[r2SCAN + spin-orbit coupling] Sr3Hf2O7 [Ccce, #68], holes: S (900 K, doping 1e+18 cm⁻³) = 836 μV K⁻¹, S (900 K, doping 1e+19 cm⁻³) = 638 μV K⁻¹, S (900 K, doping 1e+20 cm⁻³) = 441 μV K⁻¹, S (900 K, doping 1e+21 cm⁻³) = 249 μV K⁻¹
[HSE06 + spin-orbit coupling] Ca5Ta4O15 [P-3m1, #164], electron transport: S (900 K, doping 1e+18 cm⁻³) = -730 μV K⁻¹, S (900 K, doping 1e+19 cm⁻³) = -532 μV K⁻¹, S (900 K, doping 1e+20 cm⁻³) = -338 μV K⁻¹, S (900 K, doping 1e+21 cm⁻³) = -161 μV K⁻¹
[r2SCAN + spin-orbit coupling] Li7Ge2 [Cmmm], electrons (remark: The undoped crystal's own electrons and holes change the coefficient by 10 μV/K or more up to 10²¹ per cm³ at 300 K, up to 10²¹ at 600 K and up to 10²¹ at 900 K, and the second set's often at heavier doping and lower temperature too. Those values hang on the overlap, and on giving electrons and holes the same relaxation time. r2SCAN can close a real gap. HSE06 gives these bands no gap): S (900 K, doping 1e+18 cm⁻³) = -11 μV K⁻¹, S (900 K, doping 1e+19 cm⁻³) = -11 μV K⁻¹, S (900 K, doping 1e+20 cm⁻³) = -10 μV K⁻¹, S (900 K, doping 1e+21 cm⁻³) = -6 μV K⁻¹
[HSE06 + spin-orbit coupling] Ba2LaZn2TaO8 [P4/mmm, #123], electron transport: S (900 K, doping 1e+18 cm⁻³) = -550 μV K⁻¹, S (900 K, doping 1e+19 cm⁻³) = -353 μV K⁻¹, S (900 K, doping 1e+20 cm⁻³) = -157 μV K⁻¹
[r2SCAN + spin-orbit coupling] Rb2PtCl6 [Fm-3m, #225], electron transport: S (900 K, doping 1e+18 cm⁻³) = -688 μV K⁻¹, S (900 K, doping 1e+19 cm⁻³) = -490 μV K⁻¹, S (900 K, doping 1e+20 cm⁻³) = -294 μV K⁻¹, S (900 K, doping 1e+21 cm⁻³) = -114 μV K⁻¹
[r2SCAN + spin-orbit coupling] Y2ZnS4 [Pnma], electrons: S (900 K, doping 1e+18 cm⁻³) = -712 μV K⁻¹, S (900 K, doping 1e+19 cm⁻³) = -514 μV K⁻¹, S (900 K, doping 1e+20 cm⁻³) = -317 μV K⁻¹, S (900 K, doping 1e+21 cm⁻³) = -133 μV K⁻¹
[HSE06 + spin-orbit coupling] CaMgS2 [R-3m], holes: S (900 K, doping 1e+18 cm⁻³) = 704 μV K⁻¹, S (900 K, doping 1e+19 cm⁻³) = 506 μV K⁻¹, S (900 K, doping 1e+20 cm⁻³) = 316 μV K⁻¹, S (900 K, doping 1e+21 cm⁻³) = 155 μV K⁻¹
[r2SCAN + spin-orbit coupling] La2CuS4 [P2_1/c, #14], holes: S (900 K, doping 1e+18 cm⁻³) = 706 μV K⁻¹, S (900 K, doping 1e+19 cm⁻³) = 508 μV K⁻¹, S (900 K, doping 1e+20 cm⁻³) = 311 μV K⁻¹, S (900 K, doping 1e+21 cm⁻³) = 123 μV K⁻¹